Computed values

r2SCAN predicts that BaNi2AsSb [I4mm] has a density of states within about 0.2 eV of the Fermi energy of 0.657 states/eV per atom.

GFN1-xTB (tight binding) predicts that SnSi2Ge3 [P3m1] (+1% uniaxial strain along [0001]) has a frequency of the lowest Γ-point optical mode (negative values denote imaginary frequencies) of 39.38 cm^-1.